r2SCAN predicts that Ag5SnSe6 (space group C2/m, #12) has a calculated band gap E_g of 0.0 eV.